Calculated properties

We ran r2SCAN on defect complex of an oxygen vacancy and an added hydrogen atom near the a-HfO2/a-InGaZnO4 heterointerface (distance from interface 1 into the amorphous InGaZnO4: 0.8 Å) (remark: one site in one model; one charge is only metastable; the glass itself may hold the carrier; the passivant doesn't stay bonded at the defect; includes a wider rearrangement of the stack; the same calculation in HSE06 missed its lab check) and found that its transition level above valence band of amorphous InGaZnO4 (+3/+1) is 2.42 eV. When gaseous SiPh (name: phenylsilicon) is calculated with binary-encounter-Bethe (BEB) theory on G0W0 levels//ωB97X-D3(BJ) (remark: not checked against measurements), the electron energy at the peak of the ionization cross section is 65 eV. When adsorbed HCHO on Mo(110) with preadsorbed CH2CHCH2 at 2.7 per nm² (slab cell with a surface area of 1.12 nm²) is calculated with RPBE//rev-vdW-DF2 (remark: the same calculation in rev-vdW-DF2 missed its lab check on clean surfaces), the adsorption energy (negative if bound) is -1.28 eV and the change in adsorption energy from the clean surface (positive if weaker) is 0.28 eV. When the reaction AlH3(N(CH3)3)* → AlH3* + N(CH3)3* on Al/Ir-terminated IrAl(110) precovered with 3.9 Al per nm² (slab cell with a surface area of 1.02 nm²) is calculated with rev-vdW-DF2 (remark: this method missed its lab check on clean surfaces' barriers; the barrier may be far too high, as the path may not begin at the reactant's lowest pose; only an estimate, as no saddle converged), the energy of the transition state relative to the gas-phase reactant is -1.13 eV and the energy of the transition state less that on the clean surface, both relative to the gas is 1.64 eV. We ran ωB97M-V//ωB97X-D3(BJ) on the reactant complex of the gas-phase protolysis Rh(C2H4)2(acac) + PH3 → Rh(C2H4)2(PH2) + Hacac (singlet; Hacac: acetylacetone (enol), acac: acetylacetonate) (remark: not checked against measurements) and found that its enthalpy at 298 K relative to the separated reactants is -38.6 kJ/mol. When the reaction Al(N(CH3)2)2* + ZrI4* → Al(N(CH3)2)2I* + ZrI3* on Al-terminated D023-ZrAl3(110) is calculated with harmonic transition-state theory on optB88-vdW//rev-vdW-DF2 (remark: the same calculation in rev-vdW-DF2 missed its lab check on barriers), the log10 of the forward rate constant in s⁻¹ (200 °C, per site at unit coverages) is 7.2, the log10 of the forward rate constant in s⁻¹ (300 °C, per site at unit coverages) is 8.1, the log10 of the forward rate constant in s⁻¹ (400 °C, per site at unit coverages) is 8.7 and the log10 of the backward rate constant in s⁻¹ (300 °C, per site at unit coverages) is 9.5. We ran transition-state theory with Eckart tunneling on PW6B95-D3(BJ)//ωB97X-D3(BJ) on the vapor-phase oxidative addition (OA) step IrH(PF3)3 + SiH2Cl2 → IrH(SiH2Cl)Cl(PF3)3 (remark: the same calculation in ωB97M-V missed its lab check on rates; may be far slower at low pressure) and found that its log10 of the rate constant in cm³ molecule⁻¹ s⁻¹ (100 °C, high-pressure limit) is -19.3, its log10 of the rate constant in cm³ molecule⁻¹ s⁻¹ (200 °C, high-pressure limit) is -18.7, its log10 of the rate constant in cm³ molecule⁻¹ s⁻¹ (300 °C, high-pressure limit) is -18.3 and its log10 of the rate constant in cm³ molecule⁻¹ s⁻¹ (400 °C, high-pressure limit) is -18.0. We ran PBEsol on HSE06 geometries on the complex formed by a Mn-for-Ga substitution and a Li-for-Ga substitution in alpha-GaN (charge -2, spin 2, about Cs symmetry, nucleus: Li with 4 N at 2.02 to 2.16 Å, part of the defect, 3.07 Å from the atom with the most spin) and found that its isotropic ⁷Li hyperfine coupling a is 0.19 MHz, its axial ⁷Li hyperfine coupling b (A∥ = a + 2b) is 0.98 MHz, its quadrupole coupling eQVzz/h of ⁷Li is -0.10 MHz and its net spin on the atom (in its Voronoi cell) is 0.001 electrons. We ran HSE06 on Si on Hf's site next to Y on Hf's site in HfSiO4 (I41/amd) (charge 0, spin 1/2, about Cs symmetry, nucleus: Si with 4 O at 1.59 to 1.70 Å, 1.7 Å from the atom with the most spin) (remark: a lower, rearranged state exists; the isotropic part lacks core polarization) and found that its isotropic ²⁹Si hyperfine coupling a is 30.5 MHz and its axial ²⁹Si hyperfine coupling b (A∥ = a + 2b) is -1.06 MHz. We ran LC-ωPBE + transition-state theory with a kT/h prefactor on a Si dangling bond (backed by two Si and one Ge, a model of the Pb1 centre) near the interface of SiO2 on biaxially strained Si0.75Ge0.25(001) (in-plane lattice constant of Si) (1.0 Å into the Si0.75Ge0.25 from interface 1, total charge 0, reaction: Si• + H2S → Si-SH + H) (remark: one path at one site in one model; the bonds that change differ from those named; an end point may not be fully relaxed; not checked against measurements) and found that its log10 of the zero-point-corrected forward rate per second (at 125 °C) is -6.2, its log10 of the zero-point-corrected forward rate per second (at 400 °C) is 1.8, its log10 of the zero-point-corrected reverse rate per second (at 125 °C) is 9.6 and its log10 of the zero-point-corrected reverse rate per second (at 400 °C) is 11.2. We ran r2SCAN+rVV10 on a shorted capacitor of polar (Pca21) ZrO2 (001) between Mo(110) electrodes (8 cation planes thick, bcc Mo strained to fit the film, abrupt single-domain model, polarization counted from cubic fluorite, with 1/2 N added for each outermost cation at its top interface) (remark: not checked against measurements) and found that its difference between the polarities in the two interfaces' mean electron barrier (polarized up minus down) is -0.38 eV, its energy difference between the polarities (polarized up minus down) is 0.04 J/m² and its voltage on the top electrode that makes both polarities equally stable (to first order) is -0.04 V. We ran r2SCAN with HSE06 band edges on a Br-for-N substitution in cubic BN (F-43m, no. 216) (under the most favourable growth conditions for the dopant, Δμ_Br = -1.08 eV and Δμ_N = -2.63 eV relative to the elemental phases) (remark: not converged with the cell's size; the defect may not keep this charge in a larger cell; not checked against measurements) and found that its formation energy with Fermi level at valence band top (charge -2) is 26.64 eV.